First-principles data

| Formula | Space group | Case | Functional | Remark | Formation enthalpy [eV] |
|---|---|---|---|---|---|
| hexagonal LaCu$_{2}$Ga$_{3}$ | #191 | neutral copper antisite on the gallium site, relative to the pure elements, supercell of 36 atoms | DFT (r2SCAN) | - | 0.26 |
| tetragonal ZrPdIn$_{2}$ | #123 | neutral zirconium antisite on the palladium site, relative to the pure elements, supercell of 32 atoms | DFT-PBEsol | - | 1.58 |
| IrNiCu2Al4 | Cmm2 | neutral Ir-on-Cu antisite, 32-atom cell, from the pure elements | MS-PBEl | doubtful: it includes the strain energy of another functional's geometry | -1.26 |
| rhombohedral Ag$_{3}$Ga$_{2}$Al$_{6}$ | #166 | neutral nitrogen interstitial, relative to the pure elements, supercell of 44 atoms | r²SCAN+SOC | doubtful: it includes the strain energy of another functional's geometry | -1.46 |
| cubic Rb$_{2}$LiCdF$_{6}$ | #225 | neutral lithium antisite on the cadmium site, relative to the pure elements, supercell of 40 atoms | r²SCAN+SOC | doubtful: it includes the strain energy of another functional's geometry | 2.42 |
| Mg2ZnO3 | P-3m1 | neutral H interstitial, 24-atom cell, from the pure elements | DFT-PBEsol | doubtful | 2.96 |
| tetragonal MgB$_{2}$S$_{4}$ | #87 | neutral magnesium monovacancy, relative to the pure elements, supercell of 56 atoms | SevenNet-l3i5 (machine-learned potential) | - | 1.47 |
| ZrCu7Al5 | C2 | neutral Cu vacancy (site 1 of 3), 26-atom cell, from the pure elements | PET-OMAD-S (machine-learned potential) | - | 1.36 |
| MgPtPdAg | Pmmm | neutral Pd-on-Pt antisite, 32-atom cell, from the pure elements | hybrid DFT (HSE06) | doubtful: it includes the strain energy of another functional's geometry | -0.05 |
| tetragonal Co$_{5}$Se$_{8}$ | #119 | neutral cobalt monovacancy (6-fold site), Se-rich limit, 26-atom supercell | PET-OMat-S (machine-learned potential) | - | 0.85 |
| monoclinic TiAl$_{7}$ | #12 | neutral native titanium interstitial, Al-rich limit, 32-atom supercell | SevenNet-l3i5 (machine-learned potential) | - | 1.31 |
| hexagonal Be$_{2}$Hf | #191 | neutral hafnium monovacancy, Hf-rich limit, 36-atom supercell | GAM | doubtful: it includes the strain energy of another functional's geometry | 7.38 |
| monoclinic Ag$_{2}$Te$_{3}$Mo$_{3}$O$_{16}$ | #5 | neutral oxygen monovacancy (site 3 of 8), relative to the pure elements, supercell of 24 atoms | DFT (r2SCAN) | - | 2.92 |
| tetragonal YPt$_{2}$Pd | #123 | neutral native palladium interstitial, relative to the pure elements, supercell of 32 atoms | DFT-PBEsol | - | 2.33 |
| monoclinic Mg$_{2}$Cd$_{4}$SSe$_{5}$ | #6 | neutral selenium monovacancy (site 3 of 5), relative to the pure elements, supercell of 48 atoms | hybrid DFT (HSE06) | - | 3.20 |
| trigonal ordered TaMoS$_{1.5}$Se$_{2.5}$ | #156 | neutral sulfur antisite on the molybdenum site (site 1 of 2), relative to the pure elements, supercell of 36 atoms | hybrid DFT (HSE06) | doubtful: it includes the strain energy of another functional's geometry | 6.20 |
| rhombohedral In$_{5}$AlAs$_{6}$ | #146 | neutral arsenic monovacancy (site 4 of 4), relative to the pure elements, supercell of 48 atoms | DFT (r2SCAN) | doubtful | 2.97 |
| tetragonal Pt$_{3}$CuAl$_{2}$ | #123 | neutral copper antisite on the aluminum site, relative to the pure elements, supercell of 24 atoms | MACE-MPA-0 (machine-learned potential) | - | 1.19 |
| trigonal TiWCo$_{8}$Al$_{2}$ | #156 | neutral titanium antisite on the cobalt site (site 2 of 4), relative to the pure elements, supercell of 36 atoms | DFT-PBEsol | - | -0.30 |
| tetragonal Ag$_{2}$Zn$_{5}$Al | #139 | neutral zinc monovacancy (next to 4 Ag and 8 Zn), relative to the pure elements, supercell of 32 atoms | DFT-PBEsol | - | 0.36 |
| rhombohedral ordered Sc$_{0.6}$In$_{0.2}$Ga$_{0.2}$N | #160 | neutral oxygen interstitial, relative to the pure elements, supercell of 40 atoms | SevenNet-l3i5 (machine-learned potential) | - | 0.90 |
| NbSnPt2S8 | C2/m | neutral Pt-on-S antisite (site 2 of 4), 24-atom cell, from the pure elements | TM | doubtful: it includes the strain energy of another functional's geometry | 1.58 |
| trigonal HfSnS$_{2}$Te$_{2}$ | #156 | neutral tellurium antisite on the sulfur site (next to 3 Hf), relative to the pure elements, supercell of 24 atoms | MACE-MPA-0 (machine-learned potential) | doubtful: it includes the strain energy of another functional's geometry | 1.32 |
| monoclinic ordered Sc$_{0.125}$Ga$_{0.625}$Al$_{0.25}$N | #8 | neutral nitrogen monovacancy (site 4 of 8), relative to the pure elements, supercell of 32 atoms | DFT-PBEsol | - | 4.43 |